Within r2SCAN+U, rhombohedral calcium manganese neptunium oxide (Ca2MnNpO6) (space group R-3) is found to have a site moments (Mn) of 4.07 μB, a site moments (Np) of 1.32 μB and a site moments (O) of -0.04 μB.

Within r²SCAN, cubic cobalt nickel silicide (Co2NiSi) (space group Fm-3m) is found to have a site moments (Co) of 1.39 μB, a site moments (Ni) of 0.77 μB and a site moments (Si) of -0.05 μB.